compound	symmetry	case	method	remark	substitution energy [eV]
Ga2AsSb	Pmn21	Zn substituting for Ga (site 3 of 4), 1 in 16	vdW-DF2	doubtful: it includes the strain energy of another functional's geometry	0.3
HfSe3	P21/m	Pd substituting for Se (site 3 of 3), 1 in 24	HSE06 hybrid DFT	doubtful: it includes the strain energy of another functional's geometry	2.2
Mn$_2$Fe$_5$Co	I4/mmm	Al$_{Co}$, 1-in-4 replacement	r2SCAN meta-GGA	-	-0.4
Mg$_3$RuZn$_8$	P3m1	Cd$_{Mg}$ (next to 1 Mg, 3 Ru and 12 Zn), 1-in-9 replacement	HSE06 hybrid DFT	-	0.7
WPd3Cu2	P4/mmm	Cr substituting for W, 1 in 4	DFT (PBEsol)	-	0.3
AlN	Fm$\bar{3}$m	Sb$_{Al}$, 1-in-27 replacement	HSE06 hybrid DFT	doubtful: it includes the strain energy of another functional's geometry	9.7
wurtz-stannite MgCu$_2$SiS$_4$	-	Ga$_{Mg}$, 1-in-4 replacement	r2SCAN meta-GGA	-	2.9
Mg$_2$ZrPt$_9$	P4/mmm	Zn$_{Pt}$ (site 1 of 4), 1-in-18 replacement	optB88-vdW	doubtful: it includes the strain energy of another functional's geometry	0.3